Computed values

Cs2CoC2O6 [Fdd2] was studied in PBE+U, where its largest atomic spin magnetic moment equals 2.680 μ_B. KFeCl4 [P21/c] (FM spin arrangement) was studied in r2SCAN, where its largest atomic spin magnetic moment equals 3.906 μ_B. GdYFe2O6 [Pmc21] was studied in PBE+U, where its largest atomic spin magnetic moment equals 6.840 μ_B. Ca2Ti2MnO8 [C2/m] was studied in r2SCANh, where its largest atomic spin magnetic moment equals 2.573 μ_B. Within LDA+U, AgCrSSe [R3m] ([0001] axis strained uniaxially by +1%) is found to have a largest atomic spin magnetic moment of 3.222 μ_B. Within LDA, TiFe5Co6 [P2/m] (+1.5% shear strain between [001] and [010]) is found to have a largest atomic spin magnetic moment of 2.580 μ_B, a strain energy of 0.941 meV/atom and a shear stress τ of 1.897 GPa. Within PBE+U, SrV4O8 [C2/m] is found to have a largest atomic spin magnetic moment of 1.860 μ_B. Within PBE, Ba2RuPbO6 [P4/mmm] (+1.2% uniaxial strain along [100]) is found to have a largest atomic spin magnetic moment of 1.833 μ_B.